Simulation summary

tetragonal ordered AlAs0.5Sb0.5 (P-4m2), +2% biaxial strain in the (001) plane
functional: rSCAN
average volume per atom: 26.6 A^3/atom